At the HSE06 (CP2K, on a learned potential's structure) level, Si hopping along O-Si⁴⁺-O at a Si(001)/SiO2 interface, model A (around 18: Si-O-Si 144° and 154°) shows an E_form vs. the atom in crystalline Si of 2.88 eV and a net energy change on hopping of 1.18 eV.